compound, space group, system, functional, remark, result
LaFe₂Si₂, I4/mmm, (101) face, "PET-MAD (on structures that it relaxed, not DFT)", -, "energy barrier for dissociating gaseous N₂ on the surface from a machine learning force field (MLFF), with structures optimised by the same model 0.00 eV; activation energy for N₂* dissociation (ML potential energies and geometries) 1.30 eV"
W₄TcP₅, Amm2, (151) face, "PET-MAD, on structures that it relaxed and DFT didn't", "on the W4Tc side of (151), nearest to P and W", "energy barrier for dissociating gaseous N₂ on the surface from a machine learning force field (MLFF), with structures optimised by the same model 1.06 eV; activation energy for N₂* dissociation (ML potential energies and geometries) 1.92 eV; transition-state energy for N₂ dissociation (MLIP energies and geometries) 1.06 eV; MLIP energy of adjacent coadsorbed N₂ fragments (MLIP-relaxed structures) 0.27 eV"
ZrRuSi, Pnma, (101) face, "PET-MAD, on structures that it relaxed and DFT didn't", "on (101), with the saddle 0.03 eV below the gas", "energy barrier for dissociating gaseous N₂ on the surface from a machine learning force field (MLFF), with structures optimised by the same model 0.00 eV"
Ra₂Pd₂AgTl, Cm, (101̄) face, "PET-MAD (on structures that it relaxed, not DFT)", -, "energy barrier for dissociating gaseous N₂ on the surface from a machine learning force field (MLFF), with structures optimised by the same model 2.76 eV"